When MoOI4_ads → MoI4_ads + O_ads on silicon-terminated tetragonal MoSi2(112) is calculated with optB88-vdW//rev-vdW-DF2 (remark: the same calculation in rev-vdW-DF2 missed its lab check; an earlier saddle may be higher), the transition-state energy relative to the gas-phase reactant is -3.90 eV.

When an extra K atom in borosilicate glass with four B to 15 Si (charge +1, mean over cells) is calculated with DFT-r2SCAN (remark: not checked against measurements; the glass is a bond-switching model; a lower path may be missing), the migration barrier over 10 Å from the lowest-energy site is 0.84 eV.

We ran HSE06-D3(BJ)//r²SCAN+rVV10 on the reaction [C2H3O2]* + Zr(NMe2)4 → NMe2* + [C2H3O2]Zr(NMe2)3 (Zr(NMe2)4 = tetrakis(dimethylamido)zirconium) at a full inhibitor layer of acetic acid (bound by AcOH + OH* → C2H3O2* + H2O; 3.4 per nm²) on OH-terminated amorphous SiO2 (4.1 OH nm⁻²) (1.45 nm² cell) (remark: not checked against measurements; from a constrained structure, not a true saddle; one patch of a glass that a learned potential made; the slab has a lower form) and found that its transition-state energy relative to the separated reactants is -0.60 eV and its reaction barrier from the adsorbed state is 0.40 eV.

When the SiO2 model cluster Si(OSiH3)(OH)2-OSiH3 at the second transition state of its silicon–oxygen bond scission by H3PO4 in aqueous medium (3 further explicit waters, etchant at 1 mol/L, associative path; at this point: H transfer) is calculated with ωB97M-V/SMD//B3LYP-D4, the Wiberg bond index (WBI) for the Si-O bond to the departing group is 0.46, the central Si atomic charge (IAO) is 1.87 e and the partial charge on the leaving oxygen from intrinsic atomic orbital analysis is -0.92 e.

We ran PBEsol + defect scattering theory on interstitial B in Ru (P63/mmc) and found that its Tr(Δρ_0)/(3c) (c → 0) is 2.65 μΩ cm per at.%.

We ran RPBE at r²SCAN's lattice on the O-N pair (O_i–N_Si) in Si (charge +1, Cs symmetry, local vibrational mode: the highest of 3, an asymmetric Si-O-Si stretch) and found that its harmonic vibrational frequency (64-site supercell, single k-point) is 1058 cm-1.

We ran transition-state theory on ωB97M-V//PBE0-D3(BJ) on the gas-phase reaction ZrCp2Cl2 + HF → ZrCp2FCl + HCl (remark: not checked against measurements; the barrier from the reactants' complex may be much higher) and found that its log10(k′/s⁻¹), with k′ the pseudo-first-order rate constant at 100 Pa co-reactant and 200 °C is 0.8, its log10(k′/s⁻¹), with k′ the pseudo-first-order rate constant at 100 Pa co-reactant and 300 °C is 1.1 and its log10(k′/s⁻¹), with k′ the pseudo-first-order rate constant at 100 Pa co-reactant and 400 °C is 1.2.

When a native N interstitial (N_i) in AlN (charge +2, spin 1/2, about C1 symmetry, nucleus: Al with 4 N at 1.82 to 1.99 Å, 2.54 Å from the atom with the most spin) is calculated with PBEsol on HSE06 geometries, the ²⁷Al quadrupolar coupling constant is 19.8 MHz and the Voronoi spin population of the atom is 0.024 electrons.

When a substitutional W impurity (W_Ir) in Ir (Fm-3m, #225) is calculated with optB86b-vdW on r²SCAN geometries (remark: not checked against measurements), the W defect formation energy (reference: elemental bulk W) is -1.30 eV.

We ran PBE0-D3(BJ)//ωB97X-D3(BJ) on the gas-phase dissociative electron attachment e⁻ + ZrCl2(NH2) → ZrCl(NH2)⁻ + Cl (remark: not checked against measurements) and found that its thermodynamic threshold energy at 0 K is 4.56 eV.

We ran harmonic transition-state theory on optB88-vdW//rev-vdW-DF2 on Si2H6(ads) → SiH3SiH2(ads) + H(ads) on TiSi2(111) (C54 phase, Si termination, Cl precoverage 10.3 nm⁻²) (1.36 nm² cell) (remark: the same calculation in rev-vdW-DF2 missed its lab check on clean surfaces' barriers; the surface itself rearranges; the layer rearranges into a lower form than its reference; an adsorbed state may be short-lived; it may split as it lands; the layer has a lower arrangement that the search missed; the barrier may be too high, as the path starts above the reactants' lowest state; counts from the reactant's rearranged layer; the top may be too high, as its layer is in a higher form than the reactant's; may include a further rebuilding of the surface) and found that its 200 °C forward rate constant, log10(k/s⁻¹) is -5.4, its 300 °C forward rate constant, log10(k/s⁻¹) is -2.5 and its 400 °C forward rate constant, log10(k/s⁻¹) is -0.4.

When wurtzite AlN with 25% Ca and 12.5% Ta on the cation sublattice (stress-free, one quasi-random Al30Ca12Ta6N48 cell, single domain) is calculated with DFT-r2SCAN (remark: not checked against measurements), the 33 component of the piezoelectric stress tensor e is 1.97 C m⁻², the 31 component of the piezoelectric stress tensor e is -0.40 C m⁻², the 15 component of the piezoelectric stress tensor e is -0.28 C m⁻² and the effective piezoelectric stress coefficient e31,f of a clamped film is -1.82 C m⁻².

When the reaction SiCl2N(C(CH3)(NCH3))(CH3)* → Me-amd* + SiCl2* on Si-terminated MnP-type RhSi(011) (axes b < a < c) (Me-amd: N,N'-dimethylacetamidinate) is calculated with harmonic transition-state theory on RPBE//rev-vdW-DF2, the 200 °C forward rate constant, log10(k/s⁻¹) is 5.8, the 300 °C forward rate constant, log10(k/s⁻¹) is 7.0, the 400 °C forward rate constant, log10(k/s⁻¹) is 7.9 and the log₁₀(k_−1/s⁻¹), reverse step, per site with θ = 1 for each reacting adsorbate, T = 300 °C is 2.9.

When Al(CH3)Cl on the Al/Ni-terminated (110) surface of NiAl is calculated with rev-vdW-DF2, the shortest Al-Ni distance (adsorbate Al, surface Ni) is 2.46 Å, the shortest Al_ads–Al_surf distance is 2.84 Å, the shortest Cl-Al distance (adsorbate Cl, surface Al) is 2.52 Å, the Al-C bond length of the adsorbed species is 1.96 Å, the C-H bond length of the adsorbed species is 1.10 Å and the Al-Cl bond length of the adsorbed species is 2.27 Å.

When an intermediate in the gas-phase ligand-exchange reaction Nb(CH3O)5 + BH3 → NbH(CH3O)4 + BH2OCH3 (singlet, with both the old and the new bonds) is calculated with PW6B95-D3(BJ)//ωB97X-D3(BJ) (remark: not checked against measurements), the 298 K enthalpy referenced to the isolated reactants is -145.2 kJ mol⁻¹.

When a freestanding Hf0.5Zr0.5O2 membrane with (111) faces and 6 cation layers, derived from the polar oIII polymorph (Pca2_1) (polar axis c, Hf and Zr in alternate planes, with 1 × (OH⁻ added on the positive face and H⁺ added on the negative face) per 45 Å² cell) is calculated with one-shot HSE06 on r²SCAN+rVV10 orbitals and geometries (remark: this method missed its lab check; sensitive to the arrangement of H; the k-mesh can miss a band edge), the ionization energy from the bulk VBM at the positive polar surface is 7.78 eV and the IP (bulk VBM, P⁻ surface) is 7.14 eV.

When an O atom (neighbours Ga at 1.91 Å (which has 3 O), Zn at 1.94 Å (4 O), Zn at 1.99 Å (4 O), In at 2.31 Å (6 O); 2.91 Å from the defect) at an O vacancy (charge +1; the missing O was bonded to 2 In and 1 Ga; nearest metals Ga at 1.9 Å, In at 2.2 Å, In at 2.3 Å, Zn at 2.9 Å and In at 3.7 Å) in non-crystalline In–Ga–Zn oxide with [In]:[Ga]:[Zn] = 1:2:1 is calculated with HSE06 on r²SCAN geometries (remark: not checked against measurements; a learned potential made the glass; this form is never the stable one in HSE06), the A_iso(¹⁷O) is -51.1 MHz, the ¹⁷O hyperfine principal value (smallest in magnitude) is -40.7 MHz, the ¹⁷O hyperfine tensor eigenvalue of second-largest magnitude is -41.0 MHz and the principal ¹⁷O hyperfine coupling constant of largest magnitude is -71.5 MHz.

When one impact of a neutral 35 eV Ar atom on fluorinated m-HfO2(-111) (18.3 F/nm²) (incident along the normal, aimed at a point 0.1 Å from the middle of the widest gap between the top atoms, on a line that passes 1.73 Å from F 1.0 Å above the top and 1.85 Å from F 0.3 Å above the top, slab at 0 K) is calculated with DFT-r2SCAN (remark: not checked against measurements; one trajectory, not a mean; too near zero to tell its sign), the ΔE from the pre-impact slab and free projectile to the relaxed slab and everything that left it, at rest is 0.04 eV.

When the isolated neutral Au–Bi diatomic system (lowest electronic state found, relative to the separate atoms) is calculated with scalar-relativistic r²SCAN (remark: not checked against measurements; lacks spin-orbit coupling, which matters here), the V(r = 2 Å) is 2.162 eV, the V(r = 2.2 Å) is -1.051 eV and the V(r = 2.4 Å) is -2.169 eV.

We ran HSE06 ΔSCF on r²SCAN geometries on a Zn atom (neighbours O at 1.84, 1.87 and 1.96 Å; nearest metal Ga at 3.05 Å; 2.42 Å from the defect) at an O vacancy (charge +2; the missing O was bonded to 2 In and 1 Zn; nearest metals In at 1.9 Å, In at 2.3 Å, Zn at 2.4 Å, Ga at 3.4 Å and Ga at 3.5 Å) in InGaZnO4 in the amorphous state (remark: not checked against measurements; a learned potential made the glass; includes a lasting rearrangement of the glass; without the cell's charged background, about 0.2 eV higher per unit of positive charge) and found that its zinc 2p core-level binding energy minus its mean value in the film without defects is 0.84 eV.

When the aqueous cleavage of the Si-O bond of SiF3-OAs(OH)2 (a cluster model of arsenic-doped oxide) by water (3 further explicit waters, in pure water, associative path) is calculated with LC-ωPBE-D3(BJ)/SMD//B3LYP-D4 (remark: this method missed its lab check; in ωB97M-V/SMD it lies below a neighboring minimum, so is no barrier from that side), the TS2 free energy referenced to the free reactants (H-transfer step, T = 25 °C) is 8.0 kJ mol⁻¹ and the G(TS3, H transfer) − G(isolated reactants) at 25 °C is 13.8 kJ mol⁻¹.

We ran ωB97X-D3(BJ) on gaseous ZrCl4 (name: zirconium tetrachloride) and found that its ZPVE is 0.139 eV, its lowest harmonic frequency is 97 cm-1 and its maximum harmonic wavenumber ν̃_max is 442 cm-1.

When Rh substituting for Si (Rh_Si) in alpha-Si3N4 (P31c, #159) (on the 6c site with 4 N neighbours at a mean 1.74 Å) is calculated with DFT-HSE06 (remark: this charge state isn't settled), the Rh–N nearest-neighbour bond length for charge +1 is 1.81 Å, the Δr(Rh) from the lattice site, q = +1 is 0.32 Å, the Rh–N nearest-neighbour bond length for charge 0 is 1.85 Å, the Δr(Rh) from the lattice site, q = 0 is 0.34 Å, the Rh–N nearest-neighbour bond length for charge -1 is 1.92 Å and the Δr(Rh) from the lattice site, q = -1 is 0.33 Å.

When the reaction Al(CH3)3(g) → Al(CH3)2* + CH3* (dissociative adsorption) at two bonded surface atoms (bare Ge and bare Ge) on otherwise H-passivated Ge(110) surface (1.36 nm² cell) is calculated with r²SCAN+rVV10 (remark: the saddle may be that of another motion), the ZPE(TS) − ZPE(adsorbed state) is -0.02 eV and the ZPE correction to the apparent activation barrier, measured from the separated reactants is -0.01 eV.

We ran rev-vdW-DF2 on the reaction N2* → 2 N* on Al-terminated Al3Ti(110) and found that its N–N separation in the transition state of the bond undergoing scission is 1.81 Å, its TS imaginary mode frequency with a frozen slab (absolute value) is 458 cm-1, its Bader charge on the adsorbate in the transition state (net) is -3.26 e and its ZPE difference between transition state and initial state is -0.05 eV.

When perovskite-structured PrScO3 (stress-free, space group Pnma, pseudocubic axes a ≤ b ≤ c, single domain at 0 K and fixed strain) is calculated with r²SCAN+rVV10 with PBEsol's Born charges and ε∞ (remark: not checked against measurements), the secant permittivity along c between ±1 MV/cm is 24.3, the field-induced polarization at 1 MV/cm along the c axis is 2.06 μC cm⁻² and the charged energy density for a c-axis field of 1 MV/cm is 1.03 J/cm³.

When TaCp adsorbed on Al-terminated Al3Ta(110) is calculated with rev-vdW-DF2 (remark: this method missed its lab check), the formation energy w.r.t. Ta(s) + CH4(g) + H2(g) is 5.01 eV.

We ran scalar-relativistic LDA on the isolated neutral S–Bi diatomic system (lowest electronic state found, relative to the separate atoms) (remark: not checked against measurements; lacks spin-orbit coupling, which matters here) and found that its V(r = 1.6 Å) is 9.693 eV, its V(r = 1.8 Å) is 0.574 eV, its V(r = 2 Å) is -3.244 eV and its V(r = 2.2 Å) is -4.469 eV.

We ran scalar-relativistic r²SCAN on the isolated neutral He–Cd diatomic system (lowest electronic state found) and found that its HOMO eigenvalue at an interatomic distance of 0.7 Å is -3.79 eV, its HOMO eigenvalue at an interatomic distance of 0.8 Å is -3.73 eV, its HOMO eigenvalue at an interatomic distance of 0.9 Å is -3.74 eV, its HOMO eigenvalue at an interatomic distance of 1 Å is -3.86 eV, its HOMO eigenvalue at an interatomic distance of 1.1 Å is -4.03 eV and its HOMO eigenvalue at an interatomic distance of 1.2 Å is -4.21 eV.

We ran PBEsol on r²SCAN+rVV10 geometries on rutile TiO2 with 1 Ti replaced by Al and 1 by Ta in a supercell of 8 formula units (lowest arrangement found, (110) film clamped to the lattice of SnO2, space group Cm, the ideal rutile cell's axes a ≤ b) (remark: this method missed its lab check; functionals give different space groups; for one orientation of the dopants) and found that its high-frequency dielectric constant along a is 6.28, its high-frequency dielectric constant along b is 6.28 and its optical dielectric constant along the c axis is 6.66.

When Mo (Im-3m, #229) (under a constant hydrostatic pressure of 4 GPa, in tension along [100], other stresses relaxed, stress and strain counted from the hydrostatic state) is calculated with DFT-r2SCAN (remark: not checked against measurements), the ideal tensile strength (first maximum of the true stress) is 32.6 GPa and the nominal tensile strain at the stress maximum is 12.5 %.

We ran B2GP-PLYP-D3(BJ)//ωB97X-D3(BJ) on gaseous NiCpH (name: (cyclopentadienyl)hydridonickel) (remark: not checked against measurements; the double hybrid and the other functionals disagree) and found that its electron affinity (vertical) is 1.68 eV and its electron affinity (adiabatic) is 1.90 eV.